Simulation summary

an extra Ca atom in amorphous ZrO2, Fermi level at mid-gap
functional: PBEsol on r2SCAN geometries
remark: not checked against measurements; a learned potential made the glass
stable charge state q: 2 e

amorphous In-Zn-O with In:Zn = 1:5, O atom (bonded to 2 In and 2 Zn at 1.90 to 2.28 Å), defect-free, melt-quenched sample 3
functional: r2SCAN with semicore states
remark: such values missed their lab check; a learned potential made the glass
¹⁷O QCC (C_Q): -2.66 MHz

amorphous InGaZnO4 of low density (4.75 g/cm³), O atom (bonded to 1 In, 1 Ga and 1 Zn; 3.77 Å from the defect) at an O vacancy holding one H (charge -1; as H on metal; the missing O was bonded to 3 In; nearest metals In at 1.7 Å, In at 1.7 Å, In at 2.2 Å, Zn at 3.1 Å and Zn at 3.3 Å)
functional: LAK on r2SCAN geometries
remark: such values missed their lab check; a learned potential made the glass; it may ionize in a larger cell; metals trap two of the electrons, and in HSE06 such forms are almost never as stable as charge +1
¹⁷O QCC (C_Q): 5.64 MHz

beta-trisilicon tetranitride (space group #176), Mg_Si–P_Si center, spin-1 center in the +1 charge state, symmetry close to C1
functional: DD-PBE0 on HSE06 geometries
total magnesium spin population: 0.00 electrons
total nitrogen spin population: 2.00 electrons
total phosphorus spin population: 0.00 electrons
total silicon spin population: 0.00 electrons

Mg_4 on clean monoclinic HfO2(-111), no reaction with the surface
functional: DFT (PBEsol)
remark: the same calculation in r2SCAN+rVV10 missed its lab check; the flat form isn't level
flat-lying to heaped or upright conversion energy: 0.21 eV

CH3C* → CH3* + C* over the Mo/Si-terminated tetragonal MoSi2(110) surface
functional: RPBE//rev-vdW-DF2
reaction barrier measured from the adsorbed reactant: 2.03 eV

a-SiO2 with 4.1 OH/nm², reaction O-H* + O-GeF3* → (O)2GeF2* + HF (later ligand exchange; following O-H* + GeF4 → O-GeF3* + HF; the grafted Ge is bonded to one O and one OH of the surface), 1.45 nm² surface cell
functional: ωB97M-V//r2SCAN+rVV10 with a CCSD(T) cluster correction
remark: r2SCAN+rVV10 missed its lab check on barriers; one patch of a glass that a learned potential made
activation barrier: 1.08 eV
energy barrier of the reverse surface reaction, from adsorbed products: 0.72 eV

bare GaP(110), reaction Be (adatom) + Ga (top layer) → Be (top layer) + Ga (adatom) (an adatom's exchange into the top layer), 1.25 nm² surface cell
functional: ωB97M-V//r2SCAN+rVV10
remark: not checked against measurements
activation barrier: 0.41 eV
ΔE‡_rev: 1.72 eV

hydroxylated α-Al2O3(0001), with 15.3 bridging OH per nm², band of the symmetric Si-C stretch of CH3 bonded to Si (one mode per cell) at the reacting site after the step O-H* + SiMe2(NMe2)2 → O-SiMe2(NMe2)* + HNMe2, 1.4 nm² cell
functional: DFT (PBEsol)
remark: not checked against measurements; the product may have lower forms; rough, from few k-points
total in-plane IR intensity per cell (both components added): 120 km/mol

otherwise adsorbate-free Si(001)-(2×1) slab containing rebonded SB steps, reaction SiCl3* → SiCl2* + Cl* (decomposition of an adsorbed fragment; the group's Cl moves to a surface Si atom that is two bonds from its site, and its Si atom bonds to a surface Si atom that is bonded to its site) at two neighbouring rebonded atoms at a step's foot (Si-SiCl3 and Si-Cl), 4.73 nm² surface cell
functional: r2SCAN+rVV10
remark: this method missed its lab check on barriers; a bare dimer is flat rather than buckled in some state; its electronic state is in doubt; the steps were kept buckled, though a level form with spins is lower in some methods
activation barrier: 0.83 eV
ΔE‡_rev: 1.30 eV

hafnium diboride (space group #191), Si_Hf center, chemical-potential range limited by precipitation of the pure elements or by vacancies forming spontaneously, without other compounds as competing phases
functional: optB86b-vdW on r2SCAN geometries
remark: not checked against measurements; may not be converged with the cell's size
Si impurity formation energy in the Hf-rich limit, referenced to bulk Si: 6.15 eV
Si impurity formation energy in the B-rich limit, referenced to bulk Si: 3.03 eV

elemental tantalum (space group #229), one sulfur atom captured by a single vacancy, S coordinated by 5 Ta, vacancy formation energy included, S referenced to gas-phase S2
functional: RPBE on rescaled r2SCAN geometries
remark: not checked against measurements
solution energy E_sol excluding zero-point energy: -0.14 eV
energy of dissolution (r2SCAN ZPVE included): -0.12 eV

Ge4SeS3 (space group P-1), Rh on Ge's site, an ordered alloy, on the 2i site with 2 S + 1 Se neighbours at a mean 2.48 Å
functional: r2SCAN+rVV10
remark: the spin is unsure
unpaired-spin count for q = -2: 1
μ_Rh in the PAW sphere at defect charge state q = -2: 0.31 μ_B

interface-adjacent H interstitial at the coherent Al0.25Ga0.75As/GaAs(001) heterointerface, 7.0 Å from interface 2 on the GaAs side, q = +1: bonded to 1 As and 1 Ga, q = -1: bonded to 1 Ga
functional: hybrid DFT (HSE06)
remark: one site in one model; its depth differs with its charge
net spin polarization N↑ − N↓ in charge state -1: 0.00 μ_B
nearest-neighbor distance of the H atom, to Ga, charge state -1: 1.668 Å
IAO charge on the hydrogen atom (q = -1): -0.19 e

IrSi (space group Pnma), (100) surface, MnP-type structure, axes b < a < c, 16.6 Å slab, relaxed in the 1×1 cell, cut between atomic planes 0.76 Å apart, with Si outermost on both sides, for the Ir atom 0.81 Å below the outermost atom
functional: DFT (r2SCAN)
outward displacement from the ideal bulk position: -0.03 Å
lateral displacement relative to the bulk-terminated position: 0.08 Å
QTAIM atomic charge: -1.35 e
shortest Ir-Si interatomic distance: 2.345 Å

sinoite (disilicon dinitride oxide), C_N–C_N center, defect charge -1, electron spin 1/2, point symmetry ~C1
functional: PBEsol on HSE06 geometries
total carbon spin population: 0.79 electrons
total nitrogen spin population: 0.07 electrons
total oxygen spin population: 0.06 electrons
total silicon spin population: 0.08 electrons

shorted MIM capacitor with a wurtzite Al0.67Sc0.33N(0001) dielectric and Mo(110) electrodes, 8 cation planes thick, ordered alloy with zigzag chains of the rarer cation, bcc Mo strained to fit the film, abrupt single-domain model, with 1/3 H added for each outermost cation at its top interface, at the bottom electrode
functional: r2SCAN+rVV10
remark: this method missed its lab check; includes any change in the interface's bonding
change in the interfacial barrier EC − EF on ferroelectric switching (P away from minus toward the electrode): -0.32 eV
eff. screening length: -0.013 Å

wolfram (space group #229), random substitution of tungsten by hafnium, 12.0 defects per 100 lattice sites
functional: DFT (PBEsol)
N(EF): 0.39 states/(eV atom)

amorphous In-Zn-O with In:Zn = 5:1, In atom (bonded to 6 O; 3.08 Å from the defect) at interstitial H (charge +1; as a hydroxyl; nearest metals In at 2.6 Å, In at 2.8 Å, In at 2.9 Å, In at 2.9 Å and In at 3.1 Å)
functional: DFT (r2SCAN)
remark: not checked against measurements; a learned potential made the glass; without the cell's charged background, about 0.2 eV higher per unit of positive charge; with the core hole its sign may differ
In 1s XPS binding energy shift (initial-state approximation) referenced to the mean of all In sites in the defect-free film: 0.00 eV
In 1s binding energy shift in the initial-state approximation, relative to the same atom without the defect: -0.02 eV

clean wurtzite ZnO(10-10), ordered monolayer of the phosphonic acid C2H7O3P (R-PO(OH)2 → RPO3H* + H*, R = ethyl, H* on a surface anion)
functional: optB88-vdW on rev-vdW-DF2 geometries
remark: not checked against measurements; a small difference, which magnifies errors; at one density or more, protons moved, so the layer isn't quite the equation's product
reaction energy ΔEr per molecule inserted into the monolayer (from 2.39 to 2.98 molecules/nm², negative if downhill): -3.6 eV

MoOF4* → MoOF3* + F* on Mo(110) precovered with 23.2 B/nm², surface cell area 1.12 nm²
functional: rev-vdW-DF2
remark: DFT didn't follow the whole path
d(Mo–F) at the transition state for the bond being cleaved: 2.28 Å
ν_imag of the transition state (magnitude, slab frozen): 48 cm⁻¹
Bader charge on the adsorbate in the transition state (net): -0.61 e
change in forward activation energy on including zero-point energy: 0.00 eV

transition state of the gas-phase ligand exchange Cu(dmap)2 + Al(CH3)3 → Cu(dmap)(CH3) + Al(dmap)(CH3)2, doublet path; dmap: 1-dimethylamino-2-propoxide
functional: ωB97X-D3(BJ)
interatomic distance R(Cu-O) of the cleaving bond: 2.26 Å
Cu-O Mayer bond order (breaking bond): 0.23
interatomic distance R(Al-C) of the cleaving bond: 2.17 Å
Al-C Mayer bond order (breaking bond): 0.52
Cu-C distance (forming bond): 2.11 Å
Mayer bond index for the forming Cu-C bond: 0.63

a shorted capacitor of polar (Pca21) Hf0.5Zr0.5O2 (001) between W(110) electrodes, 8 cation planes thick, ordered alloy, bcc W strained to fit the film, abrupt single-domain model, polarization counted from cubic fluorite, with Ti in place of the metal of the electrode's first plane at its top interface, at the top electrode
functional: LDA on r2SCAN+rVV10 geometries
remark: the same calculation in r2SCAN+rVV10 missed its lab check; a band edge is near the Fermi level in r2SCAN+rVV10, so carriers may spill into the film; electrons in the film probably pin an interface's barrier; includes any change in the interface's bonding
change in the interfacial barrier EC − EF on ferroelectric switching (P away from minus toward the electrode): 0.67 eV

the reaction CH3OH* → CH2OH* + H* on Ru(0001) precovered with 0.6 cymene per nm², 1.59 nm² cell, cymene: p-cymene
functional: harmonic transition-state theory on optB88-vdW//rev-vdW-DF2
remark: the same calculation in rev-vdW-DF2 missed its lab check on clean surfaces' barriers
log10 of the rate constant of the forward reaction in s⁻¹ at 200 °C: 5.3
log10 of the rate constant of the forward reaction in s⁻¹ at 300 °C: 6.5
log10 of the rate constant of the forward reaction in s⁻¹ at 400 °C: 7.3
log10 kb (s⁻¹ per site, unit coverages) at 300 °C: 5.5

bare GaSb(110), etch step *SbH2 + *SbH → *Sb + SbH3(g) (SbH3 forming from SbH2 and a neighbouring SbH; once the site has reacted with 3 HBr), 1.58 nm² cell
functional: r2SCAN+rVV10
remark: not checked against measurements; other bonds change too; the initial surface may have a lower form
ΔE_rxn (to separated products): 1.85 eV
reaction energy (to the separated products, at the best site found): 0.83 eV
energy of reaction to the adsorbed products, before desorption: 1.13 eV

Ge(100)-(2×1) with every dimer capped by one OH and one H, the OH groups aligned on one side of the row, C atom (in C4H12NSi; bonded to 2 H, N and C; one of 2 alike) of the adsorbed product of the step O-H* + SiH2(NEt2)2 → O-SiH2(NEt2)* + HNEt2, θ = 0.78 nm⁻²
functional: r2SCAN on r2SCAN+rVV10 geometries
remark: the product may have lower forms
Bader charge on C in the ground state: 0.40 e
Q_Bader of C (final state, incl. core-hole charge): -0.73 e
Bader electrons gained by the adsorbate upon core-hole creation (overestimates the charge transfer): 0.09
max–min spread in initial-state C 1s chemical shifts among like atoms: 0.10 eV

ligand-exchange equilibrium [Zr(OH)2(H2O)6]²⁺ + C10H16N2O8 ⇌ [Zr(C10H14N2O8)(H2O)2]²⁺ + 6 H2O in water, ligand, in any protonation state: ethylenediaminetetraacetate
functional: ωB97M-V/SMD//B3LYP-D4 with no outer waters
remark: not checked against measurements, and ωB97M-V/SMD's mean absolute error on binding constants is 9.3 log units
logarithmic equilibrium constant log K at 25 °C: 21.7
ΔrG° at 25 °C: -123.9 kJ/mol

BN, recoiling B atom, hexagonal BN structure, bonded to 3 N, 192-atom cell at 0 K, at r2SCAN+rVV10's lattice, kicked about 3° off [0001], 88° from pointing at a bonded neighbour, on a line that passes 0.2 Å from the N atom 3.2 Å ahead, one trajectory after a recoil of 39.1 eV
functional: DFT (r2SCAN)
remark: not checked against measurements
max. PE over trajectory frames (perfect lattice taken as zero): 29.41 eV

acetylacetone (enol) adsorbed on hydroxylated tetragonal SrTiO3(001), SrO-ended, with 3.3 OH that bridge two Sr and 3.3 lattice OH per nm², 0.83 intact molecules per nm²
functional: rev-vdW-DF2//r2SCAN+rVV10
remark: not checked against measurements; the real surface's reconstruction is left out; the surface is metastable, as it has a lower form; at best metastable, as a reacted form is lower in r2SCAN+rVV10; a bond of the surface opens
E_ads (negative for stable adsorption): -1.08 eV

SiO2 on polar GaN surfaces, N vacancy with added F (charge +2; 1.4 Å into the GaN from the interface at the Ga face (0001) of GaN; nearest its centre are F at 0.0 Å, Ga at 2.1 Å and Ga at 2.1 Å) in a stack
functional: PBEsol on HSE06 geometries
remark: atoms' shifts narrowly missed their lab check; one small model of the interface
initial-state Ga 2p BE shift due to the defect for the atom with the lower of 2 distinct values 2.1 Å from its center: 1.27 eV
initial-state ΔBE(Ga 2p) due to the defect (single atom, higher ΔBE of 2 site types 2.1 Å from defect center): 1.34 eV
defect-induced Ga 2p core-level binding-energy shift without final-state effects, for an individual atom 2.3 Å from the defect centre: 1.58 eV
defect-induced Ga 2p core-level binding-energy shift without final-state effects, for an individual atom 2.8 Å from the defect centre: 1.30 eV
defect-induced O 1s core-level binding-energy shift without final-state effects, for an individual atom 2.9 Å from the defect centre: 1.36 eV
defect-induced O 1s core-level binding-energy shift without final-state effects, for an individual atom 3.0 Å from the defect centre: 1.36 eV

TiN/o-ZrO2/TiN stack in short circuit ((001)-oriented Pca2_1 film, Ti-terminated (111) electrodes), 8 cation planes thick, rock-salt TiN strained to fit the film, abrupt single-domain model, polarization counted from cubic fluorite, with 1/2 O removed and 1/2 F added for each outermost cation at its top interface, polarized away from the top interface
functional: PBEsol on r2SCAN+rVV10 geometries
remark: not checked against measurements; a band edge is near the Fermi level in r2SCAN+rVV10, so carriers may spill into the film; electrons in the film probably pin an interface's barrier; a band edge is near the Fermi level in r2SCAN+rVV10, so carriers may spill into the film in the reference capacitor; electrons in the film probably pin an interface's barrier in the reference capacitor
shift in the top-electrode electron injection barrier, referenced to the stoichiometric interface: -0.07 eV

hydroxylated anatase TiO2(001) surface (4.7 terminal OH/nm²), N atom (bonded to 2 H and N, and to Ti of the surface; one of 2 alike) of intact adsorbed N2H4, θ = 0.78 nm⁻²
functional: r2SCAN ΔSCF on r2SCAN+rVV10 geometries
remark: not checked against measurements; the real surface's full reconstruction is left out
N 1s CLS vs. the N site with 2 H and one N as bonded neighbors in gas-phase N2H4: 0.66 eV
initial-state contribution to the N 1s core-level shift relative to N bonded to 2 H and N in gas-phase N2H4: 2.75 eV
core-hole screening contribution to the N 1s binding energy shift with respect to N bound to 2 H and another N in gaseous N2H4: -2.09 eV